Task: estimate the RPBE//rev-vdW-DF2 result for N2H4(ads) → NH2NH(ads) + H(ads) on Ir(211) at a NH precoverage of 9.1 nm⁻² (1.09 nm² cell) (remark: the layer rearranges into a higher form than its reference, and a lower one may exist).
Answer: forward barrier E_a,fwd, referenced to the adsorbed reactant 1.23 eV, E_TS − E(separately adsorbed products) 0.81 eV and E_TS(covered) − E_TS(clean), both relative to the gas phase 1.51 eV

Task: estimate the RPBE//rev-vdW-DF2 result for H2O(ads) → OH(ads) + H(ads) on Ru(10-15) at a C2H5 precoverage of 5.9 nm⁻² (1.35 nm² cell) (remark: the layer has a lower arrangement that the search missed; the search may have missed a lower arrangement of the layer; the reactant is unbound in this method, so this means little).
Answer: forward barrier E_a,fwd, referenced to the adsorbed reactant 1.04 eV